ZnS, (110) surface slab, around 10 Å in thickness / HSEsol / VBM depth below vacuum 6.79 eV